Simulation summary

Q: What does the study of adsorption in HSE06 (starting from r²SCAN's structures) give for the (010) face of orthorhombic Cu2AgPS4 [Pmn21, no. 31] (remark: at this coverage)?
A: The energy of hydrogen adsorption with the Heyd–Scuseria–Ernzerhof (HSE06) functional is 1.10 eV.

Q: What does the study of adsorption in HSE06 (starting from r²SCAN+rVV10's structures) give for the (021) surface of K2HfF6 [C2/c]?
A: The energy of hydrogen adsorption with the Heyd–Scuseria–Ernzerhof (HSE06) functional is 2.69 eV.

Task: estimate the the study of adsorption in HSE06 (starting from r²SCAN's structures) result for the (0001) face of rhombohedral Ir3Mg2Si [R-3m, no. 166].
Answer: energy of hydrogen adsorption with the Heyd–Scuseria–Ernzerhof (HSE06) functional -0.67 eV, E_ads of CO (HSE06) -2.248 eV and HSE06-calculated ΔE_H* − ΔE_CO* 1.58 eV

Q: What does the study of adsorption in HSE06 (starting from r²SCAN+rVV10's structures) give for the (001) face of monoclinic ordered MoSe0.5S1.5 [P21/m, no. 11] (slab: large)?
A: The energy of hydrogen adsorption with the Heyd–Scuseria–Ernzerhof (HSE06) functional is 1.66 eV.